LDA run on zincblende zinc(II) sulfide, (001) in-plane biaxial strain of -1.5% (remark: doubtful) finished: average in-plane normal stress (+ tensile, − compressive) = -1.705 GPa
PBEsol run on wurtzite GaN in P63mc, +1.5% biaxial strain in the (0001) plane, other dimensions held (remark: doubtful) finished: average in-plane normal stress (+ tensile, − compressive) = 6.384 GPa